Simulation summary

Crystal, Symmetry, Method, Remark, Result
FeCaOTe, P21/m, DFT-PBEsol, -, total magnetic moment per atom 0.0 μ_B/atom
PtPd4La, Cmmm, DFT (LDA), doubtful: it includes the strain energy of another functional's geometry, ΔH_f -0.6 eV atom⁻¹
CdZn7S5Se3, P3m1, DFT-r2SCAN, -, ΔH_f -0.9 eV atom⁻¹
Ta2TiN3, P63/mmc, DFT-r2SCAN, -, ΔH_f -1.3 eV atom⁻¹
antimony monohydride (SbH), Ama2, DFT (LDA), without LO-TO splitting, highest-frequency Γ mode without LO–TO splitting 1757 cm^-1
Al2Ba2O5, C2/m, AM05, -, calculated direct band gap 4.113 eV
Ga4AsSb3, P3m1, DFT-HSE06, -, electronic density of states near the Fermi level (within about 0.2 eV) 0.014 states/eV per atom
SnZn2Se3S, Cm, PET-OMat-S (machine-learned potential), -, cell volume per atom 26 Å³/atom